Computed values

According to r²SCAN, SrAg7Al5 in Imm2 has an elastic modulus c$_{44}$ of 33.4 GPa, an elastic modulus c$_{55}$ of 23.8 GPa and an elastic modulus c$_{66}$ of 21.9 GPa.

According to r²SCAN, orthorhombic CuNb$_2$O$_6$ in Pbcn has an elastic modulus c$_{44}$ of 67.1 GPa, an elastic modulus c$_{55}$ of 57.4 GPa and an elastic modulus c$_{66}$ of 77.5 GPa.